Computed values

Q: What does r2SCAN give for orthorhombic LaRuSi3 in #65?
A: The mass per unit volume is 5.55 g/cm3, the E_hull (compound itself excluded from the hull) is 164 meV per atom, the crystal binding energy relative to isolated atoms is 5.42 eV/atom and the D(EF) is 0.53 per eV per atom.

Task: estimate the r²SCAN+rVV10 result for triclinic Cs5Ta4ReOF28 in #1.
Answer: mass per unit volume 5.12 g/cm3, E_hull (compound itself excluded from the hull) 38 meV per atom and crystal binding energy relative to isolated atoms 5.22 eV/atom

Q: What does HSE06 give for hexagonal Sm3AlGeS7 in #173?
A: The mass per unit volume is 4.84 g/cm3 and the E_hull (compound itself excluded from the hull) is 52 meV per atom.

Q: What does r2SCAN give for hexagonal TiBeB in #194?
A: The mass per unit volume is 3.87 g/cm3, the E_hull (compound itself excluded from the hull) is 98 meV per atom, the crystal binding energy relative to isolated atoms is 5.47 eV/atom and the D(EF) is 0.44 per eV per atom.